Computed values

| Formula | System | Functional | Remark | ΔG of the reactant complex vs. separated reactants (25 °C) [kJ/mol] | ΔG(separated reactants → intermediate adduct) at 25 °C [kJ/mol] | ΔG(isolated reactants → transition state 2) for cleavage of the Si–O bond at 25 °C [kJ/mol] | Product-complex free energy at 25 °C, referenced to the free reactants [kJ/mol] |
|---|---|---|---|---|---|---|---|
| aqueous cleavage of the Si-O bond of Si(CH3)3-OSi(OH)3 (a cluster model of a silylated oxide or low-k film) by HO2⁻ (keeping its O-O bond) | explicit solvation by 3 further H2O, 1 mol dm⁻³ etchant, by an associative mechanism | LC-ωPBE-D3(BJ)/SMD//B3LYP-D4 | this method missed its lab check | -14.0 | 58.5 | 68.9 | 9.0 |